DFT results

compound & case & functional & remark & oxygen 1s ionisation energy referred to the adsorbate-free surface's vacuum level after calibration against a single measured line [eV] & binding energy offset of the oxygen 1s photoemission peak from the substrate's own peak [eV] \\
\hline
SiO₂(101) (α-cristobalite, single SiOH: 4.9 nm⁻²) & surface O atom (bonded to Si, and to Sn of the adsorbate; 0.1 Å above the adsorbate-free surface's top heavy atom) beside the adsorbed product of the step O-H* + Sn(NMe2)4 → O-Sn(NMe2)3* + HNMe2, at a coverage of 0.61/nm² & HSE06 ΔSCF on r2SCAN+rVV10 geometries & its lab check passed, but had no case like this; the product may have lower forms & 537.16 & -0.79 \\
pristine monoclinic HfO₂(001) & surface O atom (bonded to 2 Hf, and to Mo of the adsorbate; 0.1 Å above the adsorbate-free surface's top heavy atom) beside intact adsorbed MoO2Cl2, at a coverage of 0.95/nm² & PBEsol ΔSCF on r2SCAN+rVV10 geometries & its lab check passed, but had no case like this; the surface is metastable, as it has a lower form; partly dissociated, with a bond stretched by over 18%; at best metastable, as a reacted form is lower; a bond of the surface opens & 536.05 & -0.14 \\